## Ca5Ge4 [Pnma, No. 62]
r²SCAN results
ΔE_f: -0.71 eV/atom

## AlBe2CuS4 [Pc, No. 7], nickel replacing copper (NiCu)
the study of a defect (r²SCAN, against HSE06's band edges) results
defect formation enthalpy at mid-gap E_F under the growth conditions most favourable to the defect: 0.40 eV

## NaAg3Ge4Si3S12 [R3c]
r²SCAN+rVV10 results
D_calc: 3.58 g cm⁻³
atomization energy per atom: 3.93 eV/atom

## Si5C5H2 [Cmc2_1, No. 36]
r²SCAN+rVV10 results
ΔE_f: -0.27 eV/atom